LaYIn$_{2}$Sc$_{4}$Te$_{4}$ in I4mm, No. 107 | DFT-PBEsol (remark: doubtful: the cell and its end members may not have kept one structure) | energy of mixing from YInSc2Te2 and LaInSc2Te2 in the P4mm structure 2.845 meV/atom